Calculated properties

According to r²SCAN with HSE06 band edges, F(O) in SrBa2TeO6 (R-3) (defect formation energy minimized over growth conditions) has a formation energy with Fermi level at valence band top (charge +1) of -1.75 eV, a formation energy with Fermi level at valence band top (charge 0) of 2.16 eV and a formation energy with Fermi level at valence band top (charge -1) of 5.67 eV.

According to r²SCAN with HSE06 band edges, Zr(Sc) in cesium scandium molybdenum oxide CsScMo2O8 (P-3m1) (defect formation energy minimized over growth conditions) (remark: further charges may be stable) has a formation energy with Fermi level at valence band top (charge +1) of -3.41 eV and a formation energy with Fermi level at valence band top (charge 0) of 0.53 eV.

According to r²SCAN with HSE06 band edges, Va(B) in ScInB2O6 (R-3) (defect formation energy minimized over growth conditions) has a formation energy with Fermi level at valence band top (charge -3) of 13.48 eV.

At the r²SCAN with HSE06 band edges level, K(Cu) in potassium copper zirconium selenide KCuZrSe3 (Cmcm) (defect formation energy minimized over growth conditions) shows a formation energy with Fermi level at valence band top (charge 0) of 3.14 eV.